Calculated properties

We ran LDA on RuCo2NiAl4 (#123) and found that its density of states within about 0.4 eV of the Fermi level is 0.493 states/eV per atom. When a Bi atom occupying a P lattice site in EuAgP (#194) (on 1 of 8 sublattice sites) is calculated with PBEsol, the density of states within about 0.4 eV of the Fermi level is 2.265 states/eV per atom, the spin polarisation near the Fermi level is 97.15 %, the net spin moment of the cell is 56 μB and the largest spin moment on one atom is 6.824 μB. When a neutral interstitial H atom in Cu8Sb (#139) (27-atom simulation cell) is calculated with r²SCAN+SOC, the density of states within about 0.4 eV of the Fermi level is 0.287 states/eV per atom. We ran r2SCAN on a vanadium atom occupying a Sn lattice site (10-fold site) in Ni2AuSn4 (#166) (on 1 of 16 sublattice sites) and found that its density of states within about 0.4 eV of the Fermi level is 0.397 states/eV per atom, its spin polarisation near the Fermi level is 12.32 %, its net spin moment of the cell is 1.927 μB and its largest spin moment on one atom is 1.980 μB.